Computed values

1. Sc7PtSb3Te3 in #146: r2SCAN cell volume per atom 25 Å³ per atom